{"formula": "Na2Sr2CS", "sg": "P-6", "case": "-1.5% uniaxial strain along [0001]", "xc": "SevenNet-l3i5+D3(BJ) (machine-learned potential)", "energy relative to the unstrained structure [meV per atom]": 0.772, "axial stress under uniaxial loading (tensile positive) [GPa]": -0.796}
{"formula": "TiTaNbCo₉", "sg": "P4mm", "case": "+1% (001) biaxial strain", "xc": "PET-OMat-S (machine-learned potential)", "energy relative to the unstrained structure [meV per atom]": 1.925, "half-trace of the in-plane stress tensor (compression negative) [GPa]": 2.537}
{"formula": "ScGaN2", "sg": "R-3m", "case": "+0.5% biaxial strain in the (10-10) plane", "xc": "DFT (PBE)", "energy relative to the unstrained structure [meV per atom]": 0.517, "half-trace of the in-plane stress tensor (compression negative) [GPa]": 1.694}
{"formula": "Sr2TiRuO6", "sg": "I4/m", "case": "+2.4% biaxial strain in the (001) plane, other dimensions held", "xc": "SevenNet-0 (machine-learned potential)", "energy relative to the unstrained structure [meV per atom]": 14.07, "half-trace of the in-plane stress tensor (compression negative) [GPa]": 7.213}